Simulation summary

Cu6Au5In [Cmmm] by DFT-r2SCAN -> nearest neighbours (Cu–Au) 2.67 Å, nearest neighbours (Cu–In) 2.74 Å
Y12Al7As [I4/mcm] by DFT-r2SCAN -> states at the Fermi level per eV per atom of its element (Y 4d) 0.58, states at the Fermi level per eV per atom of its element (Al 3p) 0.14, states at the Fermi level per eV per atom of its element (As 4s) 0.002, states at the Fermi level per eV per atom of its element (As 4p) 0.11
Sc3NiRh [P21/m] by DFT-r2SCAN -> wavelength (dip in reflectance) 410 nm, reflectance (dip in reflectance) 44 %
C26H24Cl2N8NiO10S2 [P-1] by r2SCAN+rVV10 -> other spins edge below the valence band top 0.41 eV, other spins edge above the conduction band bottom 0.01 eV
Tm2O2(CN2) [P-3m1] by DFT-r2SCAN -> electron mass (in the ab plane) 0.57 m_e, electron mass (along c) 1.2 m_e
Rb2TlNbS4 [I-4] by r2SCAN+rVV10 shifted to the HSE06 gap -> computed onset above band gap 0.29 eV, onset of direct absorption at 10 per μm 2.92 eV, direct absorption at 589 nm 0.00 per μm, efficiency of an ideal solar cell 0.5 μm thick by direct absorption 9.7 %
Sc3TiC2Se2 [P3m1] by DFT-r2SCAN -> field gradient Vzz (Ti) 0.00 ×10²¹ V/m²
Y4Sn2C [I4/mmm] by DFT-r2SCAN -> shear modulus 47.2 GPa, Young's modulus 116 GPa, Poisson ratio 0.23, density 5.49 g/cm³, hydrostatic bulk modulus 72.1 GPa, universal anisotropy index 0.52
Y6PdSi2 [P-62m] by DFT-r2SCAN -> states at the Fermi level per eV per atom of its element (Y 4d) 0.78, states at the Fermi level per eV per atom of its element (Pd 4d) 0.18, states at the Fermi level per eV per atom of its element (Si 3p) 0.33
Ba3Au2Al9 [Immm] by DFT-r2SCAN -> mean interband ε2 from 800 to 2500 nm 35
AgUI6 [P-31m] by r2SCAN+rVV10 -> electron density of states mass 4.0 m_e, effective density of conduction states at 300 K 2e+20 per cm³, distance to the next conduction band of its spin 0.01 eV, hole mass 2.0 m_e, hole density of states mass 3.7 m_e, effective density of valence states at 300 K 1.8e+20 per cm³
Rh2ZnB [R3m] by DFT-r2SCAN -> states at the Fermi level 0.46 per eV per atom
Ca2Au5Ge2 [P4/mmm] by DFT-r2SCAN -> wavelength (dip in reflectance) 600 nm, reflectance (dip in reflectance) 56 %
Na3In3SnS8 [R-3m] by DFT-r2SCAN -> electron mass (in the ab plane) 0.45 m_e, electron mass (along c) 0.72 m_e
Ni3Zn5 [I4/mmm] by DFT-r2SCAN -> mean Bader basin volume (Ni) 12.4 Å³, mean Bader basin volume (Zn) 11.9 Å³
diyttrium triselenide [Fddd] by r2SCAN+rVV10 -> shear modulus 29.1 GPa, Young's modulus 72.2 GPa, Poisson ratio 0.24, density 4.82 g/cm³, hydrostatic bulk modulus 45.8 GPa, universal anisotropy index 0.33; vs experimental value: density 5.13 g/cm³